Formula & Symmetry & System & Theory & Remark & Result \\
\hline
LuCuIn & P31m & Zr on the Lu site (Zr_Lu), 1 in every 9 substituted & r²SCAN-L & doubtful: it includes the strain energy of another functional's geometry & substitutional energy 0.50 eV \\
MgScCuZn & F-43m & - & GGA-PBEsol & - & minimum optical phonon frequency ω_min at the Γ point (imaginary modes negative) 108.4 cm^-1 \\
ZrCoC & P-62m & (10-10) face, thickness t = 20.6 Å & HSE12s & doubtful: it includes the strain energy of another functional's geometry & surface energy σ 2.22 J m-2 \\
WIr & - & (110) film, about 8 Å thick ({100} on the underlying cubic axes) & WC & - & work function φ 4.94 eV \\
WTi8CrC10 & C2/m & neutral Ti vacancy (site 2 of 4), 40-atom cell & optB88-vdW & - & average DOS within approximately ±0.4 eV of the Fermi level 0.343 states/eV per atom; spin polarization around the Fermi energy 10.26 %; total spin magnetic moment of the cell 2.881 μ_B; largest local spin magnetic moment μ_spin 1.604 μ_B \\
Ca2CdAsBi & Cmc21 & (110) face, thickness t = 8.6 Å & DFT-LDA & - & theoretical minimum direct band gap 0.426 eV \\
PdAu4Al & Amm2 & - & HSE & - & average DOS within approximately ±0.2 eV of the Fermi level 0.280 states/eV per atom \\
Zn3Mo2O9 & P21/m & Ga on the Zn site (Ga_Zn) (site 3 of 3), 1 in every 6 substituted & HSE & - & theoretical largest eigenvalue gap in the neighborhood of the Fermi level 3.273 eV; theoretical energy gap between occupied and unoccupied states 0.448 eV; total spin magnetic moment of the cell 0.994 μ_B; largest local spin magnetic moment μ_spin 0.675 μ_B \\
Mg3SnSSe3 & Cm & - & MN15 & - & theoretical E_gap 3.11 eV \\
Hf3NbAl2 & P-3m1 & - & SCAN+rVV10 & - & average DOS within approximately ±0.2 eV of the Fermi level 0.848 states/eV per atom \\
PtSeTe & P21/m & neutral Pt vacancy defect (Vac_Pt), supercell size: 24 atoms & r²SCAN & - & average DOS within approximately ±0.4 eV of the Fermi level 0.325 states/eV per atom \\
Fe2Pt & I41/amd & (001) face, thickness t = 16.9 Å & MEAM (force field) & - & surface energy σ 2.81 J m-2 \\
ZrSn4S10 & - & Cl on the S site (Cl_S) (site 2 of 5) in a sheet, 1 in every 20 substituted & optB86b-vdW & doubtful & total spin magnetic moment of the cell 0.332 μ_B; largest local spin magnetic moment μ_spin 0.039 μ_B \\
ThCd2 & P6/mmm & (10-11) face, thickness t = 8.0 Å & r²SCAN & - & surface energy σ 0.98 J m-2 \\
Ti3VO6 & Pm & - & DFT-LDA & - & average DOS within approximately ±0.4 eV of the Fermi level 0.454 states/eV per atom; largest local spin magnetic moment μ_spin 0.000 μ_B \\
La3In4Ge & I4/mcm & Tl on the In site (Tl_In), 1 in every 16 substituted & r²SCAN & - & lattice parameter a 8.681 Å; c-axis length 12.19 Å; per-atom volume change ΔV/V_0 0.087 % \\
CsLiTeCl6 & P312 & - & GGA-PBEsol & - & minimum optical phonon frequency ω_min at the Γ point (imaginary modes negative) 38.02 cm^-1 \\
PtCuAl & - & (110)-oriented film, thickness of about 8 Å, with substitution of the outermost Cu by Co & DFT-LDA & - & work function φ 4.97 eV \\
TiCu2Ni3 & Imm2 & - & SevenNet-l3i5 (machine-learned potential) & - & modulus of rigidity (Hill average) 65.66 GPa; Young's modulus (Voigt–Reuss–Hill average) 178.0 GPa; maximum zone-centre phonon frequency ω_max of the modelled cell 413.1 cm^-1; mixing energy relative to TiCu5 and TiNi5 in the F-43m structure 5.036 meV/atom; ν_H 0.355; polycrystalline longitudinal elastic wave velocity v_l 6.060 km s⁻¹ \\
LiNi2Cu9 & P-3m1 & - & HSE & - & average DOS within approximately ±0.4 eV of the Fermi level 0.256 states/eV per atom; modulus of rigidity (Hill average) 45.74 GPa; Young's modulus (Voigt–Reuss–Hill average) 122.1 GPa; mixing energy relative to LiCu3 and NiCu3 in the Pm-3m structure -20.66 meV/atom; ν_H 0.334; polycrystalline longitudinal elastic wave velocity v_l 4.725 km s⁻¹ \\
CaZnSn & F-43m & neutral Zn vacancy defect (Vac_Zn), 24-atom cell, chemical potentials of the pure elements & r²SCAN & - & E_form 0.49 eV \\
Ti2NbAl9 & Immm & (001) surface, 5.7 Å film & r²SCAN & - & average DOS within approximately ±0.2 eV of the Fermi level 0.738 states/eV per atom \\
LaCr2P2 & I4/mmm & - & PET-OMat-S (machine-learned potential) & - & elastic stiffness constant C44 60.81 GPa; ν_H 0.226; polycrystalline longitudinal elastic wave velocity v_l 5.130 km s⁻¹; isotropic aggregate V_S 3.053 km s⁻¹; Debye characteristic temperature from elastic data 388.4 K \\
CuNb2Se6 & C2/m & sheet, 1 layer & HSE06+D3(BJ) & - & work function φ 5.21 eV \\